Crystal, Space group, System, Method, Remark, Result
LaNi₃Ga₂, "P6/mmm, No. 191", -, DFT (r2SCAN), -, "electrons per atom (filled shells, Ga 4s) 1.2; band centre from the Fermi level (filled shells, Ga 4s) -7.23 eV; electrons per atom (filled shells, Ga 4p) 2.3; band centre from the Fermi level (filled shells, Ga 4p) -3.48 eV"
AuNpCl₆, "P1̄, No. 2", -, r²SCAN+rVV10, -, net moment 0.00 μB/atom
CsMoSbO₆, "Ima2, No. 46", 121Sb Mössbauer spectrum, DFT (r2SCAN), -, isomer shift against InSb (Sb) 8.69 mm/s; quadrupole coupling (Sb) 2.85 mm/s; field gradient Vzz (Sb) -6.51 ×10²¹ V/m²; field gradient's asymmetry (Sb) 0.32
RbGdW₂O₈, "C2/c, No. 15", -, DFT (r2SCAN), -, net moment 0.00 μB/atom
K₂Ca₂USe₆, "C2/m, No. 12", -, r²SCAN+rVV10, -, volume 31.0 Å³/atom
ZrPd₂Al₃, "P6/mmm, No. 191", -, DFT (r2SCAN), "metallic, and in good metals electrons carry most of the heat", bulk over shear modulus 1.77; longitudinal sound speed 6.28 km/s; transverse sound speed 3.56 km/s; mean sound speed 3.96 km/s; Debye temperature 464 K; minimum lattice thermal conductivity 1.2 W/(m K)
K₃PmTb₂Se₆, "C2/m, No. 12", -, hybrid DFT (HSE06), 4f levels left out, calculated least direct gap 3.16 eV
Ra₂MnAs₂, "Ibam, No. 72", -, r²SCAN+rVV10 shifted to the HSE06 gap, -, refractive index at long wavelengths 3.00; electronic permittivity 9.01; refractive index at 589 nm 3.81; birefringence at long wavelengths 0.228; birefringence at 589 nm 0.625; onset of direct absorption at 1 per μm 1.51 eV
C₁₁H₉Cl₂N₃O, "P1̄, No. 2", -, r²SCAN+rVV10, -, electron mass (at 8° from [1−11]) 5.3 m_e
UOs₄P₁₂, "Im3̄, No. 204", -, DFT (r2SCAN), -, mean Bader basin volume (U) 19.4 Å³; mean Bader basin volume (Os) 16.2 Å³; mean Bader basin volume (P) 15.0 Å³
SrBr₂·2H₂O, "C2/m, No. 12", -, r²SCAN+rVV10 shifted to the HSE06 gap, -, onset of direct absorption at 1 per μm 5.88 eV; calculated onset above band gap 0.15 eV; onset of direct absorption at 10 per μm 6.73 eV; direct absorption at 589 nm 0.00 per μm; efficiency of an ideal solar cell 0.5 μm thick by direct absorption 0.0 %
Cu5Ag, Pmmm, -, DFT (r2SCAN), -, colour CIELAB (L*) 86; colour CIELAB (a*) 1; colour CIELAB (b*) 8; colour CIELAB (C*) 8